formula, symmetry, functional, remark, mixing energy relative to SrSnO3 and SrZrO3 in the I4/mcm structure [meV per atom]
Sr4Zr3SnO12, P4/m, PBE, doubtful: the cell and its end members may not have kept one structure, -9.068